First-principles data

Task: estimate the PBE0 result for thulium orthoborate in P-62c, hexagonal (remark: 4f levels left out).
Answer: calculated least direct gap 6.59 eV

Task: estimate the Boltzmann equation in PET-OMat, on a structure that the potential relaxed and DFT didn't result for NdAgTe2 in P3m1, trigonal (temperature: 300).
Answer: mean lattice thermal conductivity at 300 K by the Boltzmann equation in a learned potential 0.94 W/(m K), lattice thermal conductivity in its best direction at 300 K by the Boltzmann equation in a learned potential 1.08 W/(m K), lattice thermal conductivity in its worst direction at 300 K by the Boltzmann equation in a learned potential 0.67 W/(m K), ratio of the best direction's lattice thermal conductivity to the worst's at 300 K by the Boltzmann equation in a learned potential 1.62, mean lattice thermal conductivity with one isotope of each element at 300 K by the Boltzmann equation in a learned potential 0.94 W/(m K) and mean width of the phonons, as a share of their frequency, at 300 K by the Boltzmann equation in a learned potential 5.62 %

Q: What does DFT (r2SCAN) give for BeGaBO4 in I-4?
A: The formation energy is -2.44 eV/atom.

Q: What does vdW-DF-cx give for MgSb2Te4 in R-3m, rhombohedral?
A: The volume is 31.1 Å³/atom.

Q: What does DFT (r2SCAN) give for Ru4TaYGe2 in P4/mmm, tetragonal?
A: The density is 11.09 g/cm³, the energy above competing phases is 92 meV/atom and the cohesive energy is 6.11 eV/atom.

Q: What does DFT (r2SCAN) give for Y6Al2CH in Fm-3m, cubic (spin-orbit: if heavy)?
A: The logarithmic mean energy of the phonons that couple in r2SCAN, with any correction for spin-orbit coupling is 14.5 meV and the product of λ and the phonons' mean square energy in r2SCAN, with any correction for spin-orbit coupling is 126 meV².

Task: estimate the BSE on r2SCAN result for PHF4 in Cmcm.
Answer: linear dichroism of the P K edge 1.58 Mb and depth of the P K edge's first peak under the conduction band by the Bethe-Salpeter equation 6.7 eV

Q: What does DFT (r2SCAN) give for Be4Ni4P in R3m, rhombohedral?
A: The volume is 9.6 Å³/atom.

Q: What does phonons at Γ and the response to a field (r2SCAN+rVV10) give for NaLi2Bi in Fm-3m (temperature: 300, bands: hse06, carriers: electrons, doping: 19)?
A: The static permittivity, as AMSET was given it is 17.1 and the polar phonon's effective energy is 24 meV.

Task: estimate the DFT (r2SCAN) result for stannite HgCu2GeS4.
Answer: calculated band gap 0.31 eV
In the lab, HgCu2GeS4 (high-temperature orthorhombic, Pmn21) shows a band gap of 1.6 eV.

Q: What does DFT (r2SCAN) give for Ni12MnTi3H4 in P4/mmm, tetragonal (remark: the magnetic order is undecided)?
A: The net magnetic moment is 0.26 μB/atom.

Task: estimate the DFT (r2SCAN) result for vanadium(II) sulfide (10-10) in P63/mmc, hexagonal.
Answer: surface energy 1.22 J/m2

Q: What does DFT (r2SCAN) give for antiperovskite Sc3InB in Pm-3m?
A: The shear modulus is 61 GPa and the Young's modulus is 147 GPa.

Q: What does r2SCAN+rVV10 give for Sn2Rb2O3 in I213, cubic?
A: The formation energy is -1.62 eV/atom.

Task: estimate the DFT (r2SCAN) result for Al2Zn2Y3Ge4As in R3m, rhombohedral.
Answer: shear modulus 50 GPa and Young's modulus 124 GPa

Q: What does DFT (r2SCAN) give for PtHfGe in Pnma, orthorhombic?
A: The volume is 16.8 Å³/atom.

Task: estimate the r2SCAN+rVV10 result for Ge4Te3S in R3m, rhombohedral.
Answer: formation energy -0.06 eV/atom

Task: estimate the HSE06+D3 result for RbBrCl2 in P63/mmc.
Answer: calculated band gap 3.60 eV

Q: What does r2SCAN+rVV10 give for diphosphorus trisulfide in C2, monoclinic?
A: The calculated least direct gap is 1.92 eV.

Task: estimate the r2SCAN+rVV10 result for AlSeBr in R3m.
Answer: bulk modulus 26 GPa

Q: What does a fit to the RPA's screening (on r2SCAN's bands) give for MgAl4S7 in F-43m?
A: The inverse range of the screening is 1.19 Å⁻¹.

Task: estimate the DFT (r2SCAN) result for Ag2LiSb in Fm-3m, cubic.
Answer: density 7.52 g/cm³, energy above competing phases 56 meV/atom, cohesive energy 2.66 eV/atom and states at Fermi level 0.08 per eV per atom

Task: estimate the DFT (r2SCAN) result for Cu7MgGe8O24 in P2/m.
Answer: volume 12.2 Å³/atom

Q: What does r2SCAN+rVV10 give for Cs2SiTe3 (110) in C2/m, monoclinic?
A: The surface energy is 0.21 J/m2.